Compound  Symmetry  Functional  Result
Ca8Mg2In  Imm2  r²SCAN  bare conduction-electron plasma energy E_p 2.37 eV; smallest eigenvalue of the unscreened plasma frequency tensor 2.13 eV; lowest plasmon energy 9.37 eV; plasmonic FOM (−Re ε/Im ε) at 633 nm 0.96; solar energy absorption of an opaque layer 33 %; luminous transmittance of a 10 nm thick film 46 %
Co5Zn2GaB2  P4/mbm  r²SCAN  worst-axis resistivity scaling figure of merit ρ_0 × λ 24.7 ×10⁻¹⁶ Ω m²
La8RuGa2  C2/m  r²SCAN  mean La Bader volume 28.4 Å³; mean Ru Bader volume 31.5 Å³; mean Ga Bader volume 33.8 Å³
La6AuAs5  C2/m  r²SCAN+rVV10  mean atomic volume 29.4 Å3/atom
RbLiCdS2  C2/m  r²SCAN+rVV10  shortest Li–S distance 2.43 Å; shortest Cd–S distance 2.52 Å; shortest Rb–S distance 3.27 Å
YCrIn5  P4/mmm  r²SCAN  n(Y 4d) per atom summed over filled states 2.3; E_F-referenced center of mass of the occupied Y 4d partial DOS -2.43 eV; n(Cr 3d) per atom summed over filled states 5.1; E_F-referenced center of mass of the occupied Cr 3d partial DOS -2.10 eV; n(In 5s) per atom summed over filled states 1.1; E_F-referenced center of mass of the occupied In 5s partial DOS -5.73 eV
MnFe14Ge  Cmmm  r²SCAN  average Bader charge of Mn 0.29 e; average Bader charge of Fe 0.01 e; average Bader charge of Ge -0.45 e
V2AuAl  P4/mmm  r²SCAN  unsigned on-site spin magnetic moment (V, w/ SOC) 1.65 μ_B
Sc6IrCu2  Immm  r²SCAN  N(E_F) with SOC 0.79 per eV per atom; binding energy per atom relative to free atoms (SOC included) 4.64 eV atom⁻¹
Ag2GeS3  Cmc21  r²SCAN shifted to the HSE06 gap  theoretical offset of the absorption onset above the band gap 0.19 eV; direct absorption edge (α = 10 μm⁻¹) 2.47 eV; direct absorption coefficient at 589 nm 4.9 per μm; η_max of an ideal 0.5 μm thick solar cell (direct transitions only) 23.0 %
Hg3UCl6  C2/c  r²SCAN+rVV10  E_f -1.36 eV atom⁻¹
Sr2NiGe3  Fmmm  r²SCAN  intraband plasma frequency 3.15 eV; square root of the mean-square Fermi velocity 4.65 ×10⁵ m/s; ρλ 24.4 ×10⁻¹⁶ Ω m²; minimum unscreened plasma frequency 1.89 eV; maximum plasma energy ħω_p 3.80 eV; figure of merit ρλ along the optimal transport axis 17.5 ×10⁻¹⁶ Ω m²
Pt3In2Ga2  C2/m  r²SCAN  E_f -0.60 eV atom⁻¹
AgCu2PS4  I-42m  r²SCAN  energy separation between the two highest valence bands 0.01 eV
BaTe3  Pmma  r²SCAN+rVV10  E_f -1.02 eV atom⁻¹
Tl3TaSeS3  R3m  r²SCAN+rVV10 shifted to the HSE06 gap  n(E ⊥ c) at 589 nm 2.89; n (E ∥ c, λ = 589 nm) 2.95
C16H22La2O14P4  P-1  r²SCAN+rVV10  mean atomic volume 10.1 Å3/atom
AgNi2GaF8  Cmmm  r²SCAN+U  mean atomic volume 12.2 Å3/atom
YMoN2  Pnma  r²SCAN  N_4d(E_F) of Y in states/(eV·Y atom) 0.034; N_4d(E_F) of Mo in states/(eV·Mo atom) 0.16; N_2p(E_F) of N in states/(eV·N atom) 0.048
ordered Cs0.5K1.5Se  Pmc21  HSE  theoretical VBM–CBM gap 3.01 eV
UPu2F8  C2/m  r²SCAN+U  E_f -3.91 eV atom⁻¹
Rb3La2NdS6  C2/m  r²SCAN+rVV10  E_f -2.17 eV atom⁻¹
Zr6Cu5Zn  Immm  r²SCAN  n(Zr 4d) per atom summed over filled states 3.3; E_F-referenced center of mass of the occupied Zr 4d partial DOS -2.00 eV; n(Cu 3d) per atom summed over filled states 9.6; E_F-referenced center of mass of the occupied Cu 3d partial DOS -3.37 eV; n(Zn 3d) per atom summed over filled states 9.9; E_F-referenced center of mass of the occupied Zn 3d partial DOS -7.40 eV
Mg2Ir2In  Immm  r²SCAN  second-order elastic constant C11 231 GPa; second-order elastic constant C12 137 GPa; second-order elastic constant C13 63.9 GPa; second-order elastic constant C22 265 GPa; second-order elastic constant C23 64.5 GPa; second-order elastic constant C33 125 GPa